DFT results

Formula & System & Functional & Remark & Result \\
\hline
bare monoclinic HfO2(001) & ordered monolayer of the thiol C12H10S (R-SH → RS* + H*, R = biphenyl-4-yl, H* on a surface anion) & optB88-vdW on rev-vdW-DF2 geometries & this kind of calculation missed its lab check; at one density or more, includes a rearrangement of the surface & molecular surface concentration (2.53 or 3.79, whichever has the lower energy per molecule) 2.53 molecules/nm² \\
α-cristobalite SiO2(101) with 2.4 OSiMe3 and 2.4 OH per nm² & surface C atom (bonded to 3 H, and to N of the adsorbate; 0.4 Å below the adsorbate-free surface's top heavy atom) beside reacted N2O (turned into CH3N2O (with CH3 from the slab, on Si)), coverage 0.61 per nm² & r²SCAN on r²SCAN+rVV10 geometries & one of several forms of this termination; other products may be lower & Bader effective charge of carbon in the ground state 0.28 e; net Bader charge of the core-ionized carbon atom, core-hole charge included -0.78 e \\
Mo(110) at a terrace loading of 5.4 Cl/nm² & etch step *MoCl2 + *Cl → MoCl3(g) (the Mo is an adatom, and takes Cl from the terrace), surface unit cell of 1.12 nm² & rev-vdW-DF2//r²SCAN+rVV10 & not checked against measurements; a structure isn't fully relaxed & activation energy E$_a$ 0.91 eV; reverse barrier height referenced to the adsorbed products 0.15 eV \\
underdense amorphous InGaZnO$_4$ of density 5.53 g/cm³ & O atom (bonded to 1 In, 2 Ga and 1 Zn; 2.92 Å from the defect) at interstitial H (charge +1; as a hydroxyl; nearest metals Zn at 2.5 Å, Ga at 2.5 Å, Zn at 2.5 Å, Ga at 2.7 Å and Zn at 3.0 Å) & HSE06 on r²SCAN geometries & such values missed their lab check; a learned potential made the glass; the sign means little, as η is near 1 & NQCC C_Q for ¹⁷O -2.12 MHz \\